Task: estimate the RPBE//rev-vdW-DF2 result for Si₂Cl₆(ads) → SiCl₂SiCl₃(ads) + Cl(ads) on Si-terminated Mo₃Si(110), PF₃-precovered at 3.0 nm⁻² (supercell area of 1.35 nm²) (remark: the layer rearranges into a higher form than its reference, and a lower one may exist; any barrier to entering the layer is left out).
Answer: transition-state energy relative to the gas-phase reactant 2.37 eV

Q: What does optB88-vdW//rev-vdW-DF2 give for adsorbed CH₃CH(CH₃)OH → adsorbed CH₃CH(CH₂)OH + adsorbed H on Ru(0001) bearing 1.9 adsorbed chd per nm² (1.59 nm² cell, chd: 1,3-cyclohexadiene) (remark: the same calculation in rev-vdW-DF2 missed its lab check on clean surfaces' barriers; any barrier to entering the layer is left out)?
A: The transition-state energy relative to the gas-phase reactant is -0.04 eV.

Task: estimate the rev-vdW-DF2 result for the reaction Co(iPr-amd)2* → Co(iPr-amd)* + iPr-amd* on Si-terminated CoSi2(111) precovered with 6.1 H per nm² (1.49 nm² cell, iPr-amd: N,N'-diisopropylacetamidinate) (remark: this method missed its lab check on clean surfaces' barriers; the barrier may be far too high, as the path may not begin at the reactant's lowest pose; a lower path may have been missed; any barrier to entering the layer is left out).
Answer: transition-state energy relative to the gas-phase reactant -1.37 eV

Q: What does optB88-vdW//rev-vdW-DF2 give for C–O bond scission in adsorbed CO on TaSi₂(10-12) (Si-terminated) with 15.7 extra Si atoms per nm² (supercell area of 1.53 nm²) (remark: the same calculation in rev-vdW-DF2 missed its lab check on clean surfaces' barriers; the layer has a lower arrangement that the search missed; the saddle has no imaginary mode on a rigid slab; the surface itself rearranges; the layer is metastable)?
A: The transition-state energy relative to the gas-phase reactant is -0.38 eV and the TS energy shift, covered minus clean surface, gas-referenced is -0.02 eV.

Q: What does RPBE//rev-vdW-DF2 give for the reaction CH3CH2I* → CH3CHI* + H* on Mo(110) precovered with 2.3 acac per nm² (1.75 nm² cell, acac: acetylacetonate) (remark: the layer has a lower arrangement that the search missed; any barrier to entering the layer is left out)?
A: The transition-state energy relative to the gas-phase reactant is 1.74 eV.

Task: estimate the optB88-vdW//rev-vdW-DF2 result for the reaction AlH3(N(CH3)3)* → AlH3* + N(CH3)3* on Al-terminated Al3Ti(110) precovered with 7.1 CH3 per nm² (supercell area of 1.4 nm²) (remark: the same calculation in rev-vdW-DF2 missed its lab check on clean surfaces' barriers; the layer has a lower arrangement that the search missed; the search may have missed a lower arrangement of the layer; the layer is metastable).
Answer: transition-state energy relative to the gas-phase reactant -0.62 eV and TS energy shift, covered minus clean surface, gas-referenced 0.23 eV

Q: What does rev-vdW-DF2 give for the dissociation Ni(CH₂CHCH₂)₂* → Ni(CH₂CHCH₂)(CH₂CCH₂)* + H* on the Ni-terminated δ-Ni₂Si(100) surface (axis setting b < a < c) precovered with 22.9 Ni atoms per nm² (supercell area of 1.05 nm²) (remark: this method missed its lab check on clean surfaces' barriers; the program warned about an electronic state; only an estimate, as no saddle converged)?
A: The transition-state energy relative to the gas-phase reactant is -2.70 eV.

Task: estimate the rev-vdW-DF2 result for the dissociation of adsorbed SiBrI₃ into adsorbed SiI₃ and adsorbed Br on the Si-terminated (021) surface of ZrSi₂ (c < a < b setting) (remark: this method missed its lab check; the surface itself rearranges; only an estimate, as no saddle converged).
Answer: transition-state energy relative to the gas-phase reactant -0.93 eV

Task: estimate the RPBE//rev-vdW-DF2 result for the reaction Ni(iPr-dad)2* → Ni(iPr-dad)* + iPr-dad* on Al/Ni-terminated NiAl(110) precovered with 0.6 iPr-dad per nm² (1.64 nm² cell, iPr-dad: 1,4-diisopropyl-1,4-diazabutadiene) (remark: the path may rise further; any barrier to entering the layer is left out; only an estimate, as no saddle converged).
Answer: transition-state energy relative to the gas-phase reactant 2.90 eV

Q: What does rev-vdW-DF2 give for the AlI₃* → AlI₂* + I* step on Al/Sc-terminated Al₃Sc(111) carrying 2.5 preadsorbed acetylacetonate (acac) ligands per nm² (2.03 nm² cell, acac: acetylacetonate) (remark: this method missed its lab check on clean surfaces' barriers; the layer rearranges into a higher form than its reference, and a lower one may exist; any barrier to entering the layer is left out)?
A: The transition-state energy relative to the gas-phase reactant is -1.54 eV.

Task: estimate the optB88-vdW//rev-vdW-DF2 result for the RuF₅* → RuF₄* + F* reaction on Ru-precovered (16.5 Ru/nm²) RuSi(110) of CsCl type with Ru/Si termination (supercell area of 0.97 nm²) (remark: the same calculation in rev-vdW-DF2 missed its lab check on clean surfaces' barriers).
Answer: transition-state energy relative to the gas-phase reactant -5.03 eV

Q: What does RPBE//rev-vdW-DF2 give for (CH₃)₂NNH₂* → CH₃N(CH₂)NH₂* + H* on Rh(111) with 1.3 hfac ligands per nm² preadsorbed (1.57 nm² cell, hfac: hexafluoroacetylacetonate) (remark: any barrier to entering the layer is left out)?
A: The transition-state energy relative to the gas-phase reactant is 0.16 eV.

Q: What does optB88-vdW//rev-vdW-DF2 give for the reaction Ni(iPr-amd)2* → Ni(iPr-amd)* + iPr-amd* on Ni/Si-terminated NiSi(111) precovered with 1.3 N(CH3)2 per nm² (1.54 nm² cell, iPr-amd: N,N'-diisopropylacetamidinate) (remark: the same calculation in rev-vdW-DF2 missed its lab check on clean surfaces' barriers; the surface itself rearranges; the layer rearranges into a higher form than its reference, and a lower one may exist; DFT didn't follow the whole path)?
A: The transition-state energy relative to the gas-phase reactant is -2.66 eV.

Task: estimate the optB88-vdW//rev-vdW-DF2 result for the reaction Al(N(CH3)2)3* → Al(N(CH3)2)2* + N(CH3)2* on Al-terminated θ-CuAl2(001) precovered with 2.2 hfac per nm² (1.83 nm² cell, hfac: hexafluoroacetylacetonate) (remark: the same calculation in rev-vdW-DF2 missed its lab check on clean surfaces' barriers; the layer has a lower arrangement that the search missed; the surface itself rearranges; the layer rearranges into a higher form than its reference, and a lower one may exist; the search may have missed a lower arrangement of the layer).
Answer: transition-state energy relative to the gas-phase reactant -0.04 eV

Task: estimate the RPBE//rev-vdW-DF2 result for the reaction NbCl₅* → NbCl₄* + Cl* on Si-terminated NbSi₂(10-12) precovered with 7.8 Cl per nm² (supercell area of 1.53 nm²) (remark: the layer has a lower arrangement that the search missed; the saddle has no imaginary mode on a rigid slab; the surface itself rearranges; the layer rearranges into a higher form than its reference, and a lower one may exist).
Answer: transition-state energy relative to the gas-phase reactant 5.21 eV

Task: estimate the rev-vdW-DF2 result for the reaction AlH3(N(CH3)3)* → AlH2(N(CH3)3)* + H* on Al-terminated Al3Ta(110) precovered with 5.7 I per nm² (supercell area of 1.4 nm²) (remark: this method missed its lab check on clean surfaces' barriers; the layer rearranges into a higher form than its reference, and a lower one may exist; any barrier to entering the layer is left out).
Answer: transition-state energy relative to the gas-phase reactant -1.30 eV

Q: What does RPBE//rev-vdW-DF2 give for SiH₂Cl₂* dissociation to SiHCl₂* + H* over I-precovered (5.9 nm⁻²), Si-terminated C54-TiSi₂(111) (supercell area of 1.36 nm²) (remark: the layer has a lower arrangement that the search missed; the surface itself rearranges; counts from the reactant's rearranged layer; the top may be too high, as its layer is in a higher form than the reactant's)?
A: The transition-state energy relative to the gas-phase reactant is 1.80 eV.

Q: What does RPBE//rev-vdW-DF2 give for (CH₃)₂NNH₂(ads) → CH₃N(CH₂)NH₂(ads) + H(ads) on Me-amd-precovered (2.5 nm⁻²) Ir(111) (1.61 nm² cell, Me-amd: N,N'-dimethylacetamidinate) (remark: any barrier to entering the layer is left out)?
A: The transition-state energy relative to the gas-phase reactant is 1.65 eV.

Task: estimate the optB88-vdW//rev-vdW-DF2 result for the reaction HBr* → Br* + H* on Si-terminated tetragonal WSi2(112) precovered with 6.4 Br per nm² (1.24 nm² cell) (remark: the same calculation in rev-vdW-DF2 missed its lab check on clean surfaces' barriers; the layer has a lower arrangement that the search missed; the surface itself rearranges).
Answer: transition-state energy relative to the gas-phase reactant 0.19 eV and TS energy shift, covered minus clean surface, gas-referenced 0.52 eV

Q: What does optB88-vdW//rev-vdW-DF2 give for the reaction SiH3N(CH3)2* → SiH2N(CH3)2* + H* on Co/Si-terminated CoSi(100) precovered with 3.4 N(CH3)2 per nm² (1.17 nm² cell) (remark: the same calculation in rev-vdW-DF2 missed its lab check on clean surfaces' barriers; the layer rearranges into a higher form than its reference, and a lower one may exist)?
A: The transition-state energy relative to the gas-phase reactant is -1.06 eV and the TS energy shift, covered minus clean surface, gas-referenced is 0.82 eV.

Q: What does r2SCAN+rVV10//rev-vdW-DF2 give for dissociation of adsorbed SiH₂I₂ into SiHI₂* and H* on Si-terminated MoSi₂(112) (tetragonal phase) bearing 9.7 CO per nm² (supercell area of 1.24 nm²) (remark: the same calculation in rev-vdW-DF2 missed its lab check on clean surfaces' barriers; the layer has a lower arrangement that the search missed; the surface itself rearranges; counts from the reactant's rearranged layer; the top may be too high, as its layer is in a higher form than the reactant's; may include a further rebuilding of the surface)?
A: The transition-state energy relative to the gas-phase reactant is 3.23 eV.

Task: estimate the RPBE//rev-vdW-DF2 result for the reaction Al(CH3CH(CH2)CH3)3* → Al(CH3CH(CH2)CH3)2* + CH3CH(CH2)CH3* on Al-terminated RuAl(100) precovered with 1.2 dmbd per nm² (1.61 nm² cell, dmbd: 2,3-dimethylbutadiene) (remark: any barrier to entering the layer is left out).
Answer: transition-state energy relative to the gas-phase reactant 2.53 eV

Task: estimate the rev-vdW-DF2 result for the reaction Ti(CH3)Cl3* → Ti(CH2)Cl3* + H* on Al-terminated γ-TiAl(110) precovered with 3.7 CH3CH(CH2)CH3 per nm² (supercell area of 1.37 nm²) (remark: this method missed its lab check on clean surfaces' barriers; the barrier may be too high, as the path starts above the reactants' lowest state; the surface itself rearranges; the layer rearranges into a higher form than its reference, and a lower one may exist; may include a further rebuilding of the surface; any barrier to entering the layer is left out).
Answer: transition-state energy relative to the gas-phase reactant 0.10 eV